Computed values

LAK on r2SCAN geometries predicts that an H atom (neighbours Ga at 1.65 Å (which has 4 O), Zn at 1.75 Å (3 O); nearest O at 2.80 and 2.82 Å) at an O vacancy holding one H (charge 0; as H on metal; the missing O was bonded to 1 In, 1 Ga and 1 Zn; nearest metals Ga at 1.7 Å, Zn at 1.9 Å, Zn at 2.9 Å, In at 3.1 Å and In at 3.6 Å) in amorphous InGaZnO$_4$ with a low mass density of 5.24 g cm⁻³ (remark: a learned potential made the glass; it may ionize in a larger cell) has a s-orbital spin population in the atom's PAW sphere of 0.002 electrons.